Computed values

TPSS gives BaSrZrTiO6 [Pm, #6] (remark: doubtful: it includes the strain energy of another functional's geometry) a BaSrTi2O6–BaSrZr2O6 mixing energy (Amm2 endmembers as reference) of 13.02 meV atom⁻¹.